With hybrid DFT (HSE06), we obtain for CsScGeBr3Cl3 (P1) a calculated min. direct gap of 4.111 eV.
Calculations on tetragonal Ni6GaAs (P4/mmm) with PET-OMat-S (machine-learned potential) yield a stiffness matrix element C44 of 96.85 GPa, an isotropic Poisson ratio (VRH) of 0.306, a vL (polycrystal) of 5.654 km/s, a polycrystalline transverse sound velocity of 2.988 km/s and a ΘD (elastic) of 441.6 K.
With DFT (PBEsol), we obtain for trigonal In2Ga2PSb3 (P3m1) a cell volume per atom of 29 Å³/atom.
Calculations on rhombohedral Si3Te4 (R-3m) with N12 (remark: doubtful: it includes the strain energy of another functional's geometry) yield a heat of formation of 0.1 eV/atom.
With DFT (r2SCAN), we obtain for tetragonal CdHgZn2S4 (P-42m) an electron band mass of 0.14 m0.
Calculations on orthorhombic SnGe2SiO8 (Immm) with PET-OMAD-S (machine-learned potential) yield a cell volume per atom of 10 Å³/atom.
Calculations on trigonal InAlPAs (P3m1) (at 2 GPa) with DD-r2SCANH yield a calculated bandgap energy of 2.3 eV.
With hybrid DFT (HSE06), we obtain for cubic IrNi7 (Fm-3m) a calculated bandgap energy of 0.0 eV.
With rVV10, we obtain for Sc3AsS2Se4 (Cm) an electron band mass of 0.75 m0.
Calculations on trigonal CaBi2O6 (P-31m) with DFT (PBEsol) (remark: doubtful) yield a static dielectric constant κ of 12.
Calculations on tetragonal Ru2HfGe2 (I4/mmm) (on the lattice of Co2HfGe2) with HSE12s yield a calculated bandgap energy of 0.0 eV.
Calculations on rhombohedral NaInSe2 (R3m) with DFT (PBEsol) (remark: without LO-TO splitting) yield a maximum zone-center phonon frequency (no LO-TO splitting) of 206 cm^-1.
Calculations on monoclinic LiLu2TaO6 (P2_1/c) with DFT-LDA (remark: doubtful: it includes the strain energy of another functional's geometry) yield a heat of formation of -3.5 eV/atom.
Calculations on rhombohedral Zn6HgS6Se (R3m) with Stillinger-Weber (force field) yield a cell volume per atom of 21 Å³/atom.
With DFT-LDA, we obtain for monoclinic Ta2WMoC2 (Pm) a mean density of states in a window of roughly ±0.2 eV centred on EF of 0.420 states/eV per atom.
With DFT (r2SCAN), we obtain for SrPbFeNbO6 (F-43m) (remark: not the ground state; without LO-TO splitting) a maximum zone-center phonon frequency (no LO-TO splitting) of 826 cm^-1.